Computed values

An O atom (of a hydroxyl; neighbours In at 2.19 Å (which has 5 O), In at 2.34 Å (6 O), In at 2.37 Å (6 O); H at 0.992 Å; 0.99 Å from the defect) at interstitial H (charge -1; as a hydroxyl; nearest metals In at 2.6 Å, In at 2.7 Å, In at 3.0 Å, In at 3.2 Å and In at 3.2 Å) in In2O3 in the amorphous phase was studied in HSE06 ΔSCF on r2SCAN geometries (remark: a learned potential made the glass; it may ionize in a larger cell; metals trap two of the electrons, and in HSE06 such forms are almost never as stable as charge +1; includes a lasting rearrangement of the glass; without the cell's charged background, about 0.2 eV higher per unit of positive charge), where its ΔBE(O 1s) relative to the O mean in the defect-free film equals 1.55 eV.
An O atom (neighbours Zn at 1.91 Å (which has 4 O), Zn at 1.92 Å (5 O), In at 2.03 Å (5 O)) in a-InGaZnO4 cooled at a rate of 270 × 10¹² K/s (defect-free, quenched sample 3) was studied in LAK ΔSCF on r2SCAN geometries (remark: not checked against measurements; a learned potential made the glass), where its ΔBE(O 1s) relative to the O mean in the defect-free film equals -0.82 eV.
An O atom (in C4H13N2OTi; bonded to H and Ti; accepting an H bond from O) of the adsorbed product of the step O-Ti(NMe2)3* + H2O → O-Ti(NMe2)2(OH)* + HNMe2 (earlier: Ti(NMe2)4 binds at O-H and loses NMe2 as HNMe2) on hydroxylated anatase TiO2(001), with 4.7 terminal OH per nm² (coverage 0.78 per nm²) was studied in PBEsol ΔSCF on r2SCAN+rVV10 geometries (remark: not checked against measurements; the real surface's full reconstruction is left out; the product may have lower forms), where its shift in O 1s core ionisation energy relative to oxygen attached to 2 H in H2O gas equals -2.98 eV.
An yttrium dopant on a hafnium site (Y_Hf) in HfZrO4 in Pc, no. 7 (polar orthorhombic phase, Hf and Zr in alternate (001) planes, charge -1, atom: O with 1 Zr at 2.06 Å, 1 Hf at 2.07 Å and 1 Y at 2.16 Å, 2.2 Å from the defect) was studied in HSE06 ΔSCF on r2SCAN geometries (remark: such values missed their lab check), where its ΔEB(O 1s) relative to the same site in the perfect lattice equals -0.42 eV and its O 1s core-level binding energy shift relative to the average over O sites in the perfect crystal equals -0.66 eV.